[PBEsol ΔSCF on r²SCAN+rVV10 geometries] clean Mo(110), surface Mo atom (bonded to 10 Mo, and to 2 C of the adsorbate; 0.1 Å above the adsorbate-free surface's top heavy atom) beside the adsorbed product of the step aniline → NHPh* + H* (aniline dissociates at a bond to H), adsorbed at an areal density of 0.89/nm² (remark: its lab check passed, but had no case like this; the product may have lower forms): Mo 3d5/2 core-level binding energy relative to E_F (calibrated against one experimental peak) = 227.84 eV, Mo 3d5/2 core-level shift with respect to the substrate line = -0.05 eV